| Formula | Space group | Functional | Remark | ΔH_mix relative to Sc2BiAlO6 (R3) and La2BiAlO6 (R3) [meV atom⁻¹] |
|---|---|---|---|---|
| AlBiScLaO6 | R3, rhombohedral | r2SCAN | doubtful: it includes the strain energy of another functional's geometry | 50.17 |